| compound | system | method | remark | V(top vacuum) − V(bottom vacuum) [V] |
|---|---|---|---|---|
| single HfSe<sub>2</sub> sheet placed on a single polar sheet of CuBiP<sub>2</sub>Se<sub>6</sub> | HfSe<sub>2</sub> on the polar layer's Cu-bearing face, √3×√3 on 1×1 cells twisted by 30°, polar layer strained to fit with its dipole pointing at the interface | rev-vdW-DF2 | not checked against measurements | 0.203 |
| WSe<sub>2</sub>(1L)/Ga<sub>2</sub>Se<sub>3</sub>(1L) stack (polar Ga<sub>2</sub>Se<sub>3</sub>, α-In<sub>2</sub>Se<sub>3</sub> prototype) | 2×2 on √3×√3 R30°, polar layer lattice-matched by strain and polarized toward WSe<sub>2</sub>, contact on its tetrahedral side | optB86b-vdW | not checked against measurements | 1.081 |
| single ZrS<sub>2</sub> sheet placed on a single polar sheet of CuInP<sub>2</sub>Se<sub>6</sub> | ZrS<sub>2</sub> on the polar layer's Cu-bearing face, √3×√3 on 1×1 cells twisted by 30°, polar layer strained to fit with its dipole pointing at the interface | optB86b-vdW | not checked against measurements; rough, as the gap is nearly or fully closed | 0.116 |